At the r2SCAN meta-GGA level, KCu2NbS4 (space group Ama2) shows an electron DOS mass of 4.92 m_0, a hole DOS mass of 2.58 m_0, a smallest vertical gap to the next band up among states near the conduction band edge of 0.00 eV, a lightest principal electron mass of 1.45 m_0, an electron effective mass in the heaviest direction of 25.71 m_0 and an energy separation between the CBM and the opposite-spin conduction band edge of 0.00 eV.
At the r2SCAN meta-GGA level, Y4CO3 (space group Pm-3m, #221) shows a modulus of rigidity of 108 GPa and a Young's modulus E of 263 GPa.
At the r2SCAN+rVV10 level, the HfGeTe4 (010) surface (space group Cmc21, #36) shows a semi-local DFT electron affinity (EA) of 4.22 eV and a semi-local DFT ionization potential (IP) of 4.65 eV.
According to r2SCAN meta-GGA, the S interstitial (S_{i}) in Al8NiSc2 (space group P4/mmm, #123) has an Eb of one added S atom of -1.41 eV, a V(host + one S atom) − V(host) of 18.9 Å3 and a change in total magnetization of the cell upon insertion of one S atom of 0.00 μB.
At the r2SCAN meta-GGA level, the ZrGeTe3 (101) surface (space group Pnma, #62) shows a surface energy of 0.08 J m⁻².
At the HSE06 hybrid DFT level, iron(II) niobate (space group Pbcn, #60) shows a theoretical band-gap energy of 2.00 eV. Experiment gives it a band gap of 2.08 eV (columbite, Fe2+ to Nb5+ charge transfer).
According to r2SCAN meta-GGA, AlLaLi (space group Imma, #74) has a root-mean-square Fermi speed ⟨v_F²⟩^(1/2) of 4.54 10⁵ m/s, a plasma frequency ωp along a of 2.90 eV, a plasma frequency along the b axis of 4.60 eV and an ωp,c of 3.35 eV.
At the HSE06 hybrid DFT level, Ga3In2Y3O12 garnet shows a theoretical band-gap energy of 4.57 eV. Experiment gives Ga3In2Y3O12 (Ia-3d) a band gap of 4.96 eV (powder, Cr3+-doped phosphor host).
According to r2SCAN+rVV10, Li2OsO4 (space group P-1) has an elongation of the Wulff shape of 1.04, an ECS flatness of 1.39, a fractional area of the dominant set of symmetry-equivalent faces on the Wulff polyhedron of 37 %, an area-averaged γ of the equilibrium crystal shape (ECS) of 0.73 J m⁻², an energy of formation for a particle 5 nanometres in size of -1.584 eV per atom and a sphericity (Wulff construction) of 0.872.
According to r2SCAN meta-GGA, FeMn2B2 (space group P4/mbm, #127) has an elongation of the Wulff shape of 1, an ECS flatness of 1.023, a fractional area of the dominant set of symmetry-equivalent faces on the Wulff polyhedron of 36 %, an area-averaged γ of the equilibrium crystal shape (ECS) of 2.76 J m⁻², an energy of formation for a particle 5 nanometres in size of -0.144 eV per atom and a sphericity (Wulff construction) of 0.95.
At the r2SCAN meta-GGA level, GaCd2CuTe4 (space group Pmn21, #31) shows a density of 5.80 g/cm3, an energy above the convex hull of competing phases of 24 meV per atom and an E_coh of 2.68 eV per atom.
At the r2SCAN meta-GGA level, Sc2Mg3Tl3 (space group P4/mmm) shows a density of 7.04 g/cm3, an energy above the convex hull of competing phases of 81 meV per atom, an E_coh of 2.59 eV per atom and a D(EF) of 0.52 per eV per atom.
At the HSE06 hybrid DFT level, ilmenite-type lithium metaarsenate (space group R-3, #148) shows a heat of formation of -1.62 eV per atom.
According to GW (G0W0 from r2SCAN), Pb2Be2AsP3 (space group C2, #5) (start: r²SCAN) has a theoretical band-gap energy of 0.62 eV.
At the r2SCAN meta-GGA level, γ-brass Zn8Ag5 shows a bulk modulus B of 103 GPa.
According to DFT (PBEsol), Hf2YB6 (space group P6/mmm, #191) has a volume of 10.3 Å^3/atom.